## Mg<sub>2</sub>BeSSe<sub>2</sub> (space group Imm2)
PBEsol+D3(BJ) results
theoretical smallest direct gap: 2.570 eV